Formula, Space group, Method, DOS at the Fermi level [per eV per atom]
Al2AuNiLa, P4/nmm, r2SCAN, 0.69
YCu6Ga4, P-6m2, r2SCAN, 0.31
NiTi7C5, Cmcm, r2SCAN, 0.28
PtNiTi2, Pmmn, r2SCAN, 0.42
Cr2ScYB8, P2/m, r2SCAN, 0.041
Sn2Pt3Ge2, C2/m, r2SCAN, 0.32
Zr6N, P-31m, r2SCAN, 0.84
Mg4Zn3, P6/mmm, r2SCAN, 0.32
ordered Mg0.625Zn0.375, Cmmm, r2SCAN, 0.32
Ga3Rh2Y3, Cmcm, r2SCAN, 0.56
Zn10Cu2Sr, Fmmm, r2SCAN, 0.37
Eu2Cl5, C2/c, r2SCAN+rVV10, 1.48
GaIrLaN, P4/nmm, r2SCAN, 0.34
Ba4BiSe2, I41/amd, r2SCAN+rVV10, 0.42
V3Sc2Si4, P21/c, r2SCAN, 0.45
Al4NiCa, Cmcm, r2SCAN, 0.30
Bi3SnAu3, R-3, r2SCAN+rVV10, 0.41
Sn7Ca, Fm-3m, r2SCAN, 0.36
Zr4VRu5, P4/mmm, r2SCAN, 0.37
YbMgPd, Pnma, r2SCAN, 0.72
GaNi5Sb, P4/mmm, r2SCAN, 0.34
Sn3Ga3Sc2, Pmmm, r2SCAN, 0.42
Sc4Mg3S8, C2/m, r2SCAN, 0.28
CrMoSi4, C2/m, r2SCAN, 0.070